Formula & Symmetry & Method & Result \\
\hline
tetragonal Pt$_{4}$Al & I4/m & PBE & volume 15 A^3/atom \\
tetragonal Ba$_{2}$HfO$_{4}$ & I4/mmm & an optimally tuned hybrid (PBE-based) & optimally tuned α$_{SR}$ 24.2 %; Wannier spread Ω of the orbital used for tuning 1.57 Å² \\
orthorhombic Sc$_{6}$Co$_{2}$In & Immm & r2SCAN & volume 20 A^3/atom \\
Zr2FeCo3 & P63/mmc & PBE & maximum local moment m$_{max}$ 2.07 μ_B; saturation magnetisation μ_0M_s 0.00 T; magnitude of the spin polarization at the Fermi level 0.0 %; energy advantage of parallel spin alignment over the best alternative arrangement -4.7 meV per magnetic atom \\